an unsupported (110) nanosheet of 4 cation layers taken from the Pbcn polymorph of GeO2 (isostructural with α-PbO2) (indices for (a, b, c) = (4.3, 5.3, 4.8) Å, 2 H2O(ads) per 33 Å² on each side) was studied in one-shot HSE06 on r2SCAN+rVV10 orbitals and geometries (remark: not checked against measurements), where its E − E(bulk P42/mnm rutile + free H2O) at 0 K equals 20.2 meV per cation and its bulk energy of the corresponding polymorph with respect to rutile (P42/mnm) equals 115 meV per cation.